{"formula": "gallium aluminum phosphide Ga3AlP4", "sg": "P-43m, no. 215", "case": "W_i center, alloy with ordered site occupancies", "xc": "DFT-r2SCAN", "distance from the W atom to its nearest neighbour, Ga (charge +3) [Å]": 2.60, "distance from the W atom to its nearest neighbour, Ga (charge +2) [Å]": 2.53, "distance from the W atom to its nearest neighbour, Ga (charge +1) [Å]": 2.54, "distance from the W atom to its nearest neighbour, Ga (charge 0) [Å]": 2.51}